formula	space group	functional	result
Sr<sub>3</sub>Ba<sub>11</sub>	Immm	r2SCAN	(ρλ)_max (worst transport axis) 115 ×10⁻¹⁶ Ω m²; spin polarisation of the current 13 %
Mg<sub>2</sub>SbSe	R-3m	r2SCAN	unscreened Drude plasma frequency ħω_p 4.66 eV; lowest unscreened intraband plasma energy over electric-field directions 0.57 eV; energy of the lowest-lying plasmon 15.75 eV; interband absorption onset energy 1.05 eV; localized surface plasmon resonance quality factor −ε<sub>1</sub>/ε<sub>2</sub> at 633 nm 0.16; solar absorptance α<sub>s</sub> (opaque) 53 %
ZnTi<sub>2</sub>C	P6<sub>3</sub>/mmc	r2SCAN	lightness (L*) 69; color coordinate a* 10; CIELAB b* -10; C*<sub>ab</sub> 14
Cm5Re2O12	C2/m	r2SCAN	volume 14 Å³/atom
Al<sub>6</sub>Ni<sub>5</sub>Co	Cmmm	r2SCAN	elastic stiffness constant C<sub>11</sub> 331 GPa; elastic stiffness constant C<sub>12</sub> 55.2 GPa; elastic stiffness constant C<sub>13</sub> 137 GPa; elastic stiffness constant C<sub>22</sub> 331 GPa; elastic stiffness constant C<sub>23</sub> 137 GPa; elastic stiffness constant C<sub>33</sub> 244 GPa
AlInPt<sub>2</sub>	P6<sub>3</sub>/mmc	r2SCAN	(ρλ)_max (worst transport axis) 18.8 ×10⁻¹⁶ Ω m²
Nb<sub>2</sub>LaCs<sub>3</sub>O<sub>8</sub>	P-3m1	r2SCAN	enthalpy of formation -2.8 eV per atom
Os<sub>6</sub>La<sub>4</sub>O<sub>19</sub>	I23	r2SCAN	shortest Os–O distance 1.96 Å; shortest La–O distance 2.50 Å
Ga<sub>4</sub>Ni<sub>5</sub>La<sub>2</sub>	Fmmm	r2SCAN	net magnetization 0.033 T; Fermi-level spin polarization 11 %
MnPbTlCl<sub>5</sub>	C2/c	r2SCAN+U+rVV10	electron effective mass along the b axis 0.80 m0; m<sub>e</sub>* (6° from [101]) 1.1 m0; m<sub>e</sub>* (11° from [10−1]) 2.1 m0
GaSc<sub>4</sub>C<sub>2</sub>S	P-6m2	r2SCAN	interband ε<sub>2</sub> at 3 eV 7.1; interband ε<sub>2</sub> at 5 eV 8.3
ThPaPu2As4	P2/m	r2SCAN+rVV10	volume 25 Å³/atom
pyrochlore Ir<sub>2</sub>Pb<sub>2</sub>O<sub>7</sub>	-	r2SCAN	Bader partial charge averaged over Pb sites 1.73 e; Bader partial charge averaged over Ir sites 1.82 e; Bader partial charge averaged over O sites -1.01 e
BaNiSi2	Pmmn	r2SCAN	elastic stiffness constant C<sub>44</sub> 45.6 GPa; elastic stiffness constant C<sub>55</sub> 5.3 GPa; elastic stiffness constant C<sub>66</sub> 65.4 GPa
PdHf<sub>2</sub>	I4/mmm	r2SCAN	Bader partial charge averaged over Pd sites -1.50 e
PaLa<sub>2</sub>N<sub>4</sub>	Pbam	r2SCAN	bandgap calculated with spin–orbit coupling (SOC) 0.00 eV